Simulation summary

Si_C near the 4H-SiC(11-20)/SiO2 interface, in 4H-SiC, 2.0 Å from interface 1, site coordinated by 4 Si by HSE06 (remark: one site in one model; this method missed its lab check) -> A_iso(C-13) at the site of maximum spin density, q = -1 54.8 MHz
oxygen interstitial (O_i) in the vicinity of the Al2O3–4H-SiC(0001) interface, 0.4 Å into the amorphous Al2O3 from interface 2, the C face, (000-1), of 4H-SiC against Al2O3, bonded to 1 C + 2 Si at charge +2, bonded to 1 Al + 1 C at charge -2 by HSE06 (remark: one site in one model; involves a charge that breaks a bond of the interface's own; this method missed its lab check) -> A_iso(C-13) at the site of maximum spin density, q = -1 13.0 MHz